PET-OMat-S (machine-learned potential) run on monoclinic InGa4P3NSb (Cm, No. 8) finished: longitudinal acoustic velocity (polycrystalline average) = 5.106 km/s, transverse elastic wave velocity in the polycrystal = 2.913 km/s, Debye temperature (elastic) = 348.0 K
DFT-r2SCAN run on hcp Ni (P63/mmc), Sn substituting for Ni, 1 in 36 finished: DOS within ~0.4 eV of EF = 1.374 states/eV per atom, spin polarization near the Fermi level = -74.78 %, largest local magnetic moment (spin contribution) = 0.758 μB
optB88-vdW run on rhombohedral V2ZnN (R-3m, No. 166) (remark: doubtful: it includes the strain energy of another functional's geometry) finished: E_form = -0.84 eV atom⁻¹
rev-vdW-DF2 run on beta-As2Te3 (R-3m), Br substituting for As, 1 in 14 finished: substitution energy E_sub = 0.63 eV
DD-r2SCANH run on trigonal Ga2BP3 (P3m1, No. 156), neutral B vacancy (V_{B}) (site 1 of 2), 48-atom supercell finished: largest local magnetic moment (spin contribution) = 0.142 μB
DFT-PBEsol run on stannite Cu2HgSnSe4, Ru on the Sn site (Ru_{Sn}), 1-in-5 replacement finished: substitution energy E_sub = 1.70 eV
DFT-HSE06 run on trigonal ordered Ba0.5Sr0.5 (10-10) surface (P-3m1, No. 164), 14.7 Å slab finished: calculated band-gap energy = 0.00 eV
DFT-PBEsol run on Sr2Ba3CaN2Sb2 (Fmmm) finished: E_form = -0.93 eV atom⁻¹